Calculated properties

Crystal; System; Theory; Remark; Relative energy (bulk P42/mnm rutile plus free HF at 0 K taken as zero) [meV per cation]; Relative energy of the corresponding bulk phase (bulk rutile, P42/mnm, taken as zero) [meV per cation]
isolated slab of 6 cation layers cleaved from bulk brookite TiO2 parallel to (001); indexed in a 9.2 × 5.4 × 5.1 Å basis, double-sided HF adsorption, 5 per side per 50 Å² cell; PBEsol on r²SCAN+rVV10 geometries; "not checked against measurements; these methods wrongly put other TiO2 phases below rutile"; -319.7; -41.9